First-principles data

We ran r²SCAN on Ni hopping between interstitial positions in orthorhombic titanium disilicide in Fddd (a is the shortest and c the longest lattice vector) and found that its Ni magnetic moment at the saddle point is 0.0 μB, its relaxation volume at the saddle point is 17.4 Å³, its shortest Ni–Si separation in the transition-state geometry is 2.09 Å and its shortest Ni–Ti separation in the transition-state geometry is 2.39 Å. When Ni on Ru's site at the top of the slip by [001] on (110) in RuAl in Pm-3m is calculated with r²SCAN (remark: this method probably overstates the magnetism), the m_Ni at the fault-plane nearest site is 0.05 μB and the magnetic moment of the nickel atom at a site remote from the fault plane is 0.01 μB. When Ni migration by the vacancy mechanism in TiC in Fm-3m (on C's site, paired with a vacancy of C) is calculated with r²SCAN, the Ni magnetic moment in the lowest-energy configuration is 0.0 μB, the defect relaxation volume in the ground state is 10.5 Å³, the shortest Ni-Ti distance in the lowest-energy state is 2.12 Å and the shortest Ni-C distance in the lowest-energy state is 2.29 Å. We ran r²SCAN on Ni diffusion via vacancies in hexagonal pentatitanium trisilicide in P6_3/mcm (occupying the Ti lattice site, associated with a missing Ti atom) (remark: a lower electronic state may exist) and found that its Ni magnetic moment at the saddle point is 0.04 μB, its relaxation volume at the saddle point is -5.1 Å³, its shortest Ni–Si separation in the transition-state geometry is 2.40 Å and its shortest Ni–Ti separation in the transition-state geometry is 2.54 Å. We ran r²SCAN on interstitial O paired with Ni substituting for Cu in cubic copper in Fm-3m (108-site supercell, pair separation 1.87 Å, 4 common host neighbors, O coordinated by 5 Cu) and found that its Ni magnetic moment is 0.36 μB and its O magnetic moment is 0.03 μB.